Simulation summary

| crystal | space group | functional | heat of formation [eV atom⁻¹] |
|---|---|---|---|
| NbWS3Te | P3m1 | PBE+D3(BJ) | -0.82 |
| Si5C4Ge | P3m1 | rVV10 | 0.00 |